Calculated properties

| Crystal | Symmetry | Functional | Bulk modulus [GPa] |
|---|---|---|---|
| Sr₄O₂I₃Br | Cm, monoclinic | PBEsol | 29 |
| SnCdAg₂S₂Se₂ | Fmm2, orthorhombic | PET-OMat-S (machine-learned potential) | 46 |
| Bi₃O₄Br | P4/mmm, tetragonal | PBEsol | 68 |
| V₄Ta₂ZrHfGe₄ | I4mm, tetragonal | MACE-MPA-0 (machine-learned potential) | 178 |